DFT results

## baddeleyite (ZrO2), Ca–Cl defect pair (Ca(Zr)–Cl(O)), charge 0, spin 1/2, on the O site with 3 Zr at a mean 2.09 Å, about C1 symmetry, nucleus: Cl with 3 O at 2.43 to 2.68 Å, 3 Zr at 2.48 to 2.87 Å and 1 Ca at 2.59 Å, part of the defect, 2.43 Å from the atom with the most spin
HSE06 results
remark: this charge is never the stable one; the isotropic part lacks core polarization; in a test radical the isotropic part was over 25% off the all-electron value
smallest-magnitude principal value of the ³⁵Cl hyperfine tensor: 29.8 MHz
³⁵Cl A-tensor eigenvalue with the middle absolute value: 29.9 MHz
³⁵Cl A-tensor eigenvalue with the largest absolute value: 110 MHz